DFT results

- monoclinic HfO2 (P21/c), interstitial C, charge +3, spin 1/2, about C1 symmetry, nucleus: Hf with 7 O at 2.01 to 2.33 Å, 4.52 Å from the atom with the most spin: r²SCAN on HSE06 geometries (remark: this charge is never the stable one; the isotropic part lacks core polarization) isotropic ¹⁷⁷Hf hyperfine coupling a 13.0 MHz, axial ¹⁷⁷Hf hyperfine coupling b (A∥ = a + 2b) 0.95 MHz